DFT results

(NH4)3Pb3BiTe4F4 in #156 / HSE06 with spin-orbit coupling / fraction of the CBM spin texture along a single axis (HSE06): 50 % / CBM spin splitting (HSE06): 68 meV / HSE06+SOC band gap: 0.08 eV / HSE06 VB-edge uniaxial spin fraction: 50 % / HSE06 spin splitting at the valence band maximum: 82 meV / HSE06 k-linear spin-splitting coefficient at the VBM: 2.53 eV Å
PbC2NH8I2Br in P1 / HSE06 with spin-orbit coupling / fraction of the CBM spin texture along a single axis (HSE06): 60 % / CBM spin splitting (HSE06): 245 meV / HSE06+SOC band gap: 1.44 eV / HSE06 VB-edge uniaxial spin fraction: 82 % / HSE06 spin splitting at the valence band maximum: 62 meV / HSE06 k-linear spin-splitting coefficient at the VBM: 1.04 eV Å
Tl2ZnO2 in #156 / HSE06 with spin-orbit coupling / fraction of the CBM spin texture along a single axis (HSE06): 50 % / CBM spin splitting (HSE06): 0.000 meV / HSE06+SOC band gap: 0.97 eV / HSE06 spin splitting at the valence band maximum: 85 meV / HSE06 k-linear spin-splitting coefficient at the CBM: 0.07 eV Å / overall weight of one spin axis in the CB-edge spin texture with the HSE06 hybrid functional: 50 %
PbCO3 (lead carbonate) in #154 / HSE06 with spin-orbit coupling / fraction of the CBM spin texture along a single axis (HSE06): 53 % / CBM spin splitting (HSE06): 39 meV / HSE06+SOC band gap: 4.42 eV / HSE06 spin splitting at the valence band maximum: 14 meV / HSE06 k-linear spin-splitting coefficient at the CBM: 0.28 eV Å / overall weight of one spin axis in the CB-edge spin texture with the HSE06 hybrid functional: 43 % [measured: PbCO3 (Pnma): band gap 4.4 eV]
BiAuS2 in P3m1 / HSE06 with spin-orbit coupling / fraction of the CBM spin texture along a single axis (HSE06): 50 % / CBM spin splitting (HSE06): 110 meV / HSE06+SOC band gap: 0.19 eV / HSE06 spin splitting at the valence band maximum: 196 meV / HSE06 k-linear spin-splitting coefficient at the CBM: 2.23 eV Å / overall weight of one spin axis in the CB-edge spin texture with the HSE06 hybrid functional: 50 %
K2CdBr2Cl2 in Ama2 / HSE06 with spin-orbit coupling / fraction of the CBM spin texture along a single axis (HSE06): 57 % / CBM spin splitting (HSE06): 0.000 meV / HSE06+SOC band gap: 4.83 eV / HSE06 spin splitting at the valence band maximum: 0.000 meV / HSE06 k-linear spin-splitting coefficient at the VBM: 0.01 eV Å / HSE06 k-linear spin-splitting coefficient at the CBM: 0.05 eV Å
(NH4)2PbBiTe2F3 in R3m / HSE06 with spin-orbit coupling / fraction of the CBM spin texture along a single axis (HSE06): 50 % / CBM spin splitting (HSE06): 177 meV / HSE06+SOC band gap: 0.69 eV / HSE06 spin splitting at the valence band maximum: 173 meV / HSE06 k-linear spin-splitting coefficient at the CBM: 2.12 eV Å / overall weight of one spin axis in the CB-edge spin texture with the HSE06 hybrid functional: 50 %